Computed values

formula; symmetry; case; method; remark; result; experiment
Ni3 O8 Pt1; P-3m1, trigonal; -; rev-vdW-DF2; -; theoretical energy gap 0.56 eV; -
strontium hafnate (SrHfO3); Cmcm, orthorhombic; Ba dopant on a Sr site (8-fold site), 1 in every 8 substituted; B3PW91; -; "theoretical widest gap in the density of states around E_F 5.792 eV; theoretical energy separation between the highest filled and lowest empty states 5.792 eV"; undoped SrHfO3 (cubic perovskite, Pm-3m): band gap 6.1 eV
B4 C4 Ca1 Sr1; I422, tetragonal; -; r²SCAN; -; heat of formation -0.44 eV/atom; -
Ca3 Ga3 Ge2 Rh1(10-10) surface; P-62m, hexagonal; film 11.9 angstroms in thickness; GGA-PBEsol; -; DOS near E_F (about ±0.2 eV) 0.614 states/eV per atom; -
Cu3Sc2InO6; C2/m; -; r²SCAN; doubtful; hole eff. mass (directional harmonic avg.) 2.562 mₑ; -
B1 C1 Co5 Ga1; Imm2, orthorhombic; -; GGA-PBEsol; -; "DOS near E_F (about ±0.4 eV) 0.877 states/eV per atom; spin polarization near the Fermi level -24.92 %; isotropic shear modulus μ (Hill approximation) 101.9 GPa; VRH-averaged elastic modulus E 268.4 GPa; maximum site-projected spin moment 1.310 μ_B; Co5GaB2–Co5GaC2 mixing energy (Immm endmembers as reference) -1.911 meV per atom"; -
In1 Pd2 Ti1(11-20) surface; P6_3/mmc, hexagonal; film 8.7 angstroms in thickness; HSE; doubtful: it includes the strain energy of another functional's geometry; γ_surf 1.61 J/m2; -
Mn3Al4; I4/mmm; neutral Mn vacancy (8-fold site), 35-atom cell, Al-rich; PET-OMat-S (machine-learned potential); -; formation energy E_f 0.37 eV; -
Mo2 Ta2 W3; C2/m, monoclinic; neutral W vacancy (next to 2 Mo, 4 Ta and 2 W), 28-atom host supercell, chemical potentials taken from the elemental phases; GGA-PBEsol; doubtful; formation energy E_f 3.75 eV; -
LaPdGeN; P4/nmm; (100) surface, 7.9 Å film; HISS; -; theoretical energy gap 0.00 eV; -
Ga1 Ni1 Ru1 V1; I-4m2, tetragonal; Fe dopant on a Ni site, 1 in every 8 substituted; r²SCAN; -; "DOS near E_F (about ±0.4 eV) 0.646 states/eV per atom; spin polarization near the Fermi level -3.08 %; total spin moment per cell 1.551 μ_B; maximum site-projected spin moment 2.338 μ_B"; -
In5GaAs3Sb3; P3m1; neutral In vacancy (site 4 of 5), 36-atom cell; PBEsol+D3(BJ); -; theoretical energy separation between the highest filled and lowest empty states 0.000 eV; -
CuIn5S4Se4; P-42m; neutral In vacancy (next to 2 S and 2 Se), 28-atom cell; r2SCAN+D3(BJ)-ATM; -; "total spin moment per cell 3 μ_B; maximum site-projected spin moment 0.413 μ_B"; -
Si2Sb2TeS5; P1; -; HSE06+D3(BJ); -; theoretical energy gap 1.37 eV; -
Cd5S3Te2; Imm2; (100) surface, 8.6 Å film; HSE; -; theoretical minimum direct energy gap 2.434 eV; -
Ca2MgO3; Immm; (001) surface, 4.9 Å film; rMS-RPBEl; doubtful: it includes the strain energy of another functional's geometry; γ_surf 1.42 J/m2; -
RuO2; Pa-3; Au substituting for Ru, 1 in 16; r²SCAN; -; DOS near E_F (about ±0.4 eV) 0.480 states/eV per atom; -
Mo1 O12 Y6; R-3, rhombohedral; La dopant on an Y site, dopant: La, 5.56%; DD-r2SCANH; doubtful: the cell may not be fully relaxed; "theoretical widest gap in the density of states around E_F 4.504 eV; theoretical energy separation between the highest filled and lowest empty states 4.504 eV"; -
Ca1 Cu1 O2; Cmcm, orthorhombic; -; r²SCAN; -; "lattice constant a 3.310 Å; lattice parameter b 15.69 Å; cell length c 3.839 Å; density ρ 4.519 g/cm^3; mean nearest-neighbor separation 1.995 Å; minimum interatomic distance 1.891 Å"; -
FeSi2; Fm-3m; (110) surface, 9.4 Å film; PET-OMAD-S (machine-learned potential); -; γ_surf 1.80 J/m2; -
Co1 Hf2 Ni6(001) surface; C2/m, monoclinic; film 17.8 angstroms in thickness; BLYP; -; net spin moment 0.13 μB/atom; -
CuFeSb; R3m; (11-20) surface, 4.1 Å film; GGA-PBEsol; -; vacuum work function 4.40 eV; -
Al2 Ta1; Pnma, orthorhombic; neutral Al vacancy (site 1 of 2), 24-site supercell; r²SCAN; -; "average outward displacement of the defect's nearest neighbors -0.058 Å; largest displacement of a host atom 0.254 Å"; -
Ge1 P1 Pd2 Sr1; I4mm, tetragonal; neutral P vacancy, 25-site supercell; r²SCAN; -; "average outward displacement of the defect's nearest neighbors 0.384 Å; largest displacement of a host atom 0.472 Å"; -
Au4 Cu5 Zn1; C2/m, monoclinic; -; r²SCAN; -; DOS near E_F (about ±0.2 eV) 0.273 states/eV per atom; -
CaF2; P-62m; neutral H interstitial, 27-atom cell, F-rich; r²SCAN; -; formation energy E_f 3.11 eV; -
Cr1 Ti2(101) surface; I4/mmm, tetragonal; film 14.5 angstroms in thickness; BLYP; -; vacuum work function 3.21 eV; -
F1 Se1 Te1; P-1, triclinic; -; SevenNet-0+D3(BJ) (machine-learned potential); doubtful: it relaxed to a cell whose proportions differ from the given one's by over 8%; minimum optical phonon frequency ω_min at the Γ point (imaginary modes negative) 19.17 cm-1; -
Bi2 Ge2 Se5; P-3m1, trigonal; -; evGW0@r2SCAN; -; theoretical energy gap 0.62 eV; -
Mg2Pd; I41/amd; neutral Mg vacancy (6-fold site), 48-atom cell, Mg-rich; GGA-PBEsol; -; formation energy E_f 1.71 eV; -
Al6 Fe1 Ga2; P-62m, hexagonal; -; GGA-PBEsol; without LO-TO splitting; top zone-centre optical mode 325 cm-1; -
Pt1 Ta1(101) surface; P4/mmm, tetragonal; film 9.2 angstroms in thickness; HSE12s; doubtful: it includes the strain energy of another functional's geometry; γ_surf 2.51 J/m2; -